Computed values

the reactant complex of the gas-phase protolysis Ta(CH3O)5 + HCl → Ta(CH3O)4Cl + CH3OH, singlet | ωB97X-D3(BJ) | Ta–O distance (bond broken in the reaction) 1.96 Å | Mayer bond order of the reaction's scissile Ta–O bond 0.89 | H–Cl distance (bond broken in the reaction) 1.32 Å | Mayer bond order of the reaction's scissile H–Cl bond 0.89 | Ta-Cl internuclear distance for the bond formed in going from reactants to products 4.06 Å | MBO(Ta–Cl) for the bond formed during the reaction 0.04
intermediate of the TaO(OH)2-OTaO(OH)2 + HF reaction (Ta2O5 cluster model, Ta–O cleavage, in water), 1 further explicit water, etchant at 1 mol/L, a path on which the metal first binds the new group; at this point: with the bond whole and a new group other than water on the metal | B3LYP-D4/C-PCM | r(Ta–O_leaving) 1.993 Å | Ta–F bond distance (new bond) 1.967 Å | angle between the newly bound group and the leaving group at the reaction center 85 deg